DFT results

At the DFT-r2SCAN level, TaBeZn intermetallic (Imma) shows a shear modulus μ of 125 GPa and an elastic modulus (E) of 304 GPa.
According to r2SCAN+rVV10, the manganese tantalum selenide Mn2TaSe6 (C2/m) has a shear modulus μ of 22 GPa and an elastic modulus (E) of 55 GPa.